When the reaction P-O + HF → P-F + H-O of one molecule with one P-O bond in phosphosilicate glass (P/Si molar ratio 0.125, simulated as Si32P4O74) (for one 1.58 Å P–O bond chosen for a low-energy transition state, attacked P bonded to 4 O, leaving O bonded to 1 P and 1 Si with a bond angle of 137°) is calculated with PBE0-D3(BJ) on r2SCAN+rVV10 geometries (remark: not checked against measurements; the glass is a bond-switching model), the energy of the molecule beside the bond before it reacts (relative to the free gas and the empty glass) is -0.69 eV.

We ran ωB97M-V//ωB97X-D3(BJ) on gaseous Ir(thd)(CO)2 (name: dicarbonyl(2,2,6,6-tetramethyl-3,5-heptanedionato)iridium) and found that its Ir 5d share of the orbital emptied by vertical ionization is 77 %, its Ir 6s share of the orbital emptied by vertical ionization is 19 % and its root-mean-square radius of the orbital emptied by vertical ionization is 1.3 Å.

When an ordered monolayer of the alcohol C4H10O (R-OH → RO* + ½ H2, R = butyl) on bare Co(0001) surface (4.76 molecules per square nanometre, with 1 in the computational cell) is calculated with rev-vdW-DF2, the number of gauche bonds in the tails is 0 per cell, the mean number of bonds to the surface is 3 per molecule and the mean bond length from the molecule's O to the surface's Co is 1.99 Å.

When one N atom on free-standing pristine monolayer h-BN (where it lands) is calculated with HSE06-D3(BJ) on r2SCAN+rVV10 geometries, the net spin moment is 1 μB and the calculated gap between the filled and empty levels at Γ (in a periodic sheet of 72 atoms) is 3.17 eV.

We ran r2SCAN on r2SCAN+rVV10 geometries on an unsupported (001) thin film of β-phase (C2/m) Ga2O3 with a thickness of 5 cation layers (indexing cell: 12.2 × 3.0 × 5.8 Å, adsorbates: none) (remark: not checked against measurements) and found that its surface energy (mean of both faces) is 1.55 J/m2, its energy relative to the bulk β (C2/m) phase is 361.2 meV per cation and its magnitude of the difference between its faces' vacuum levels is 0.15 eV.

We ran r2SCAN+rVV10//rev-vdW-DF2 on the reaction 2 RhCp(CO)2(g) + 11 AlH(CH3)2(g) → Rh2Al9(s) + 2 AlCp(g) + 5/2 C2H2(g) + 4 CO(g) + 2 H2(g) + 17 CH4(g) (remark: this method missed its lab check, putting depositions too far uphill) and found that its electronic reaction energy is -9.94 eV, its reaction free energy with each gas at 1 bar (200 °C) is -15.21 eV, its reaction free energy with each gas at 1 bar (300 °C) is -16.40 eV and its reaction free energy with each gas at 1 bar (400 °C) is -17.54 eV.

We ran ωB97M-V/C-PCM//B3LYP-D4 on HF-mediated Si–N bond scission in the SiBN model cluster Si(OH)3-NHBH2 in water (with 3 extra explicit water molecules and 1 M etchant, via an associative route) (remark: this method missed its lab check) and found that its Gibbs energy of the reactant complex relative to the separated reactants (25 °C) is 19.0 kJ/mol, its Gibbs energy of the first transition state relative to the separated reactants (Si-F forms and H transfer, 25 °C) is 69.9 kJ/mol, its Gibbs energy of the intermediate relative to the separated reactants (adduct, 25 °C) is 42.2 kJ/mol, its Gibbs energy of the second transition state relative to the separated reactants (Si-N breaks and H transfer, 25 °C) is 80.3 kJ/mol and its Gibbs energy of the product complex relative to the separated reactants (25 °C) is -43.1 kJ/mol.

When the reaction Rh(O)H2(g) + e⁻ → Rh(O)H⁺(g) + H(g) + 2e⁻ is calculated with PBE0-D3(BJ)//ωB97X-D3(BJ) (remark: not checked against measurements), the thermochemical threshold energy at 0 K is 11.46 eV.

When tetrakis(dimethylamido)molybdenum adsorbed on β-Si3N4(0001) with 6.0 × 10¹⁴ cm⁻² OH and 6.0 × 10¹⁴ cm⁻² NH (1.50 nm² surface unit cell, gas-phase pressure of 10 Pa) is calculated with transition-state theory on optB88-vdW//r2SCAN+rVV10 (remark: not checked against measurements; the slab has a lower form), the log10 of the equilibrium fractional coverage by the intact molecule, ignoring reactions (250 °C) is -4.3.

We ran HSE06 on r2SCAN geometries on a Zn atom (bonded to 4 O; 2.46 Å from the defect) at interstitial H (charge -1; as a hydroxyl; nearest metals In at 2.3 Å, Zn at 2.4 Å, Zn at 2.5 Å, Zn at 2.5 Å and Zn at 2.6 Å) in amorphous In-Zn oxide (In:Zn = 1:5) (remark: such values missed their lab check; a learned potential made the glass; metals trap two of the electrons, and in HSE06 such forms are almost never as stable as charge +1) and found that its quadrupole coupling C_Q of ⁶⁷Zn is -21.7 MHz.

We ran PBEsol (partly with r2SCAN force constants) + T-matrix and Boltzmann transport on the Zn_Al defect in zinc-blende aluminium arsenide [#216] (q = -1, defect density 1×10²⁰ cm⁻³, RTA at 300 K, without phonon-carrier scattering) (remark: the same calculation in r2SCAN missed its lab check on dopants that give free carriers; the defect's scattering is probably a little low) and found that its phonon frequency (below which 50% of the heat is carried) is 1.6 THz and its phonon mean free path (below which 50% of the heat is carried) is 310 nm.

We ran r2SCAN ΔSCF on a Zn atom (neighbours O at 1.94, 1.99 and 2.01 Å; H at 1.67 Å; nearest metal Zn at 2.76 Å; 1.67 Å from the defect) at interstitial H (charge -1; as H on metal; nearest metals Zn at 1.7 Å, Zn at 1.7 Å, In at 2.8 Å, Ga at 3.0 Å and Zn at 3.4 Å) in amorphous oxide with a metal composition of In:Ga:Zn = 1:1:4 (remark: not checked against measurements; a learned potential made the glass; usually not the lowest form at this charge; without the cell's charged background, about 0.2 eV higher per unit of positive charge) and found that its core-level Zn 2p binding-energy shift (relative to its element's mean in the defect-free film) is 0.03 eV.

We ran RPBE//rev-vdW-DF2 on the dissociation of adsorbed MoOCl4 into adsorbed MoCl4 and O on H-precovered Mo(321) (10.8 H atoms per nm²) (in-plane cell area 1.11 nm²) (remark: the barrier may be too high, as the path starts above the reactants' lowest state; the layer rearranges into a higher form than its reference, and a lower one may exist; further bonds break past the saddle) and found that its energy of the transition state relative to the gas-phase reactant is -2.26 eV.

We ran ωB97M-V/SMD//B3LYP-D4 on TS2 (InCl2(H2O)-AsH2 + HBr, In–As cleavage, InAs cluster model, aq.) (3 further explicit waters, etchant at 1 mol/L, its parts already together, a path on which the metal first binds the new group; at this point: H transfer) and found that its In-As Wiberg bond order (bond to the leaving group) is 0.77, its intrinsic atomic orbital charge on the central In is 0.95 e and its intrinsic atomic orbital charge on the leaving As is 0.17 e.

When the gas-phase dissociative ionization e⁻ + AlMe2(dmp) → AlMe2⁺ + dmp + 2 e⁻ (dmp: 3-dimethylaminopropyl) is calculated with r2SCAN-D4//ωB97X-D3(BJ) (remark: not checked against measurements), the thermochemical threshold energy at 0 K is 10.34 eV.

We ran HSE06 (relaxed in HSE06) on N_O in amorphous In-Ga oxide (In:Ga = 1:2) (at an O site with original Ga–O bond lengths of 1.87, 1.88 and 2.04 Å) (remark: a learned potential made the glass; not checked against measurements, and a related check on crystals missed; the RPA puts such levels lower in energy; one site in one model) and found that its transition level below conduction band (+1/-1) is 0.86 eV.

When ion-pair production in the gas phase (e + SiFCl2I → SiFClI⁺ + Cl⁻ + e) is calculated with ωB97M-V//ωB97X-D3(BJ) (remark: not checked against measurements), the thermochemical threshold energy at 0 K is 8.89 eV.

When gaseous SiF2ClI⁺ (doublet, cation of: chlorodifluoroiodosilane) is calculated with ωB97X-D3(BJ), the zero-point energy is 0.247 eV, the lowest harmonic wavenumber is 81 cm-1 and the highest harmonic wavenumber is 1071 cm-1.

When cleavage of chlorine from surface-bound WO2Cl2, with WO2Cl and Cl both staying adsorbed, on tetragonal WSi2(112) terminated by silicon is calculated with harmonic transition-state theory on r2SCAN+rVV10//rev-vdW-DF2 (remark: the same calculation in rev-vdW-DF2 missed its lab check on barriers; it probably has a faster way to split), the log10 of the forward rate constant in s⁻¹ (200 °C) is 4.6, the log10 of the forward rate constant in s⁻¹ (300 °C) is 6.1, the log10 of the forward rate constant in s⁻¹ (400 °C) is 7.1, the log10 of the backward rate constant in s⁻¹ (300 °C, per site at unit coverages) is -3.3 and the log10 of the reaction probability per collision from the gas (300 °C) is 0.0.

We ran HSE06-D3(BJ)//r2SCAN+rVV10 on the reaction O-BCl2* + NH3 → O-BCl(NH2)* + HCl (co-reactant's ligand exchange; following O-H* + BCl3 → O-BCl2* + HCl; the grafted B is bonded to one O of the surface) on α-cristobalite SiO2(101) surface with a single-silanol density of 4.9 nm⁻² (A = 1.63 nm² per surface cell) (remark: r2SCAN+rVV10 missed its lab check on barriers; other bonds change too) and found that its overall barrier (largest rise from any state to a later one, desorption included) is 1.19 eV.

We ran RPBE//r2SCAN+rVV10 on the reaction 1/2 H2(g) → H(surface) on H-adsorbed Ni(111) (θ = 1.6 H/nm², initially adsorbate-free surface) (surface area of 0.62 nm² per cell) (remark: r2SCAN+rVV10 missed its lab check) and found that its mean reaction energy (from zero up to this coverage) is -0.36 eV.

We ran binary-encounter-Bethe (BEB) theory on Hartree-Fock orbitals with an ωB97M-V threshold on gaseous MoCl5(OMe2) (name: pentachloro(dimethyl ether)molybdenum) (remark: not checked against measurements; its ionization threshold is unsure; Hartree-Fock's electronic state may differ from DFT's) and found that its peak total electron-impact ionization cross section is 26.0 Å² and its electron energy at the peak of the ionization cross section is 75 eV.

We ran r²SCAN on a Si vacancy near the interface of Si3N4 on Si(001) (5.5 Å into the Si from interface 2, at a site bonded to 4 Si) (remark: one site in one model; one charge is only metastable; the same calculation in HSE06 missed its lab check) and found that its transition level above valence band of Si (0/-1) is 0.78 eV and its transition level above valence band of Si (-1/-2) is 1.05 eV.

When Si at the coincidence interface of Ru(0001) with Si-terminated 3C-SiC(111) (A = 0.76 nm² per solute, coincidence lattice of 4:3 surface meshes, azimuthal rotation 30°, SiC strained by 1.4% and 1.4%) is calculated with PBEsol (remark: the same calculation in r2SCAN missed its lab check; an idealized interface, with no sites tried inside the SiC), the Rice-Wang change in the work of separation per solute atom (negative if embrittling) (solute on the Ru fracture surface) is -0.78 eV.